free-standing (010) nanosheet of β-Ga2O3 (C2/m) containing 10 layers of cations, indexed on a 12.2 × 3.0 × 5.8 Å cell, with 2 H2O taken up on each face per 69 Å² cell
functional: LDA on r²SCAN+rVV10 geometries
remark: not checked against measurements
energy relative to the bulk β (C2/m) phase and free H2O at 0 K: 136.4 meV per cation